Simulation summary

At the PBE level, Ti3CN2 (P-3m1, trigonal) (on the lattice of Hf3CN2) shows a mean nearest-neighbour distance of 2.258 Å and a mean Ti-site bond distance (CN = 6) of 2.289 Å.
According to PBEsol, Hf3As2S3 (P-62m, hexagonal) (on the lattice of Hf3P2S3) has a mean nearest-neighbour distance of 2.522 Å and a mean As-site bond distance (CN = 6) of 2.775 Å.
According to PBEsol, MnFePtNi (Pmmm, orthorhombic) (+3% uniaxial strain along [001], other dimensions held) has a mean nearest-neighbour distance of 2.581 Å, a minimum distance from Pt to its nearest neighbors of 2.581 Å and a maximum first-shell bond length around platinum of 2.635 Å.
At the PBEsol level, RhPt (R-3m, rhombohedral) (+1.6% biaxial strain in the (0001) plane, other dimensions held) shows a mean nearest-neighbour distance of 2.731 Å, a minimum distance from Rh to its nearest neighbors of 2.731 Å and a maximum first-shell bond length around rhodium of 2.772 Å.
At the PBEsol level, ferroelectric orthorhombic hafnium dioxide (+3% biaxial strain in the (001) plane, other dimensions held) shows a mean nearest-neighbour distance of 2.073 Å, a minimum distance from Hf to its nearest neighbors of 2.054 Å and a maximum first-shell bond length around hafnium of 2.383 Å.
According to PBEsol, Cs5Cl3Br2 (Cmmm) (+2% uniaxial strain along [010], other dimensions held) has a mean nearest-neighbour distance of 3.579 Å, a minimum distance from Cl to its nearest neighbors of 3.553 Å and a maximum first-shell bond length around chlorine of 3.645 Å.
According to PBEsol, strontium titanium oxide (SrTiO3) (P4mm, tetragonal) (remark: doubtful) has a mean nearest-neighbour distance of 2.079 Å and a unit cell dimension c of 3.905 Å.
According to PBEsol, aluminum orthotantalate (AlTaO4) (Cm, monoclinic) (on the lattice of VTaO4) has a mean nearest-neighbour distance of 1.832 Å and a mean Al-site bond distance (CN = 7) of 2.191 Å.
According to PBE, Sc2GeSiO7 (Cm, monoclinic) (+1.5% shear strain between [010] and [001]) has a mean nearest-neighbour distance of 1.764 Å, a minimum distance from Sc to its nearest neighbors of 2.064 Å and a maximum first-shell bond length around scandium of 2.252 Å.
According to PBE, copper monoxide (CuO) (P4_2/mmc, tetragonal) (+1.5% shear strain between [110] and [001]) has a mean nearest-neighbour distance of 1.956 Å, a minimum distance from Cu to its nearest neighbors of 1.956 Å and a maximum first-shell bond length around copper of 1.960 Å.
At the LDA level, TiNbAl6 (C2/m) (+2% biaxial strain in the (100) plane, other dimensions held) shows a mean nearest-neighbour distance of 2.728 Å, a minimum distance from Ti to its nearest neighbors of 2.720 Å and a maximum first-shell bond length around titanium of 2.889 Å.
At the PBE+D3(BJ) level, ordered SnS0.5Se1.5 (P3m1, trigonal) (on the lattice of Pt2SSe3) shows a mean nearest-neighbour distance of 2.605 Å and a mean Sn-site bond distance (CN = 6) of 2.613 Å.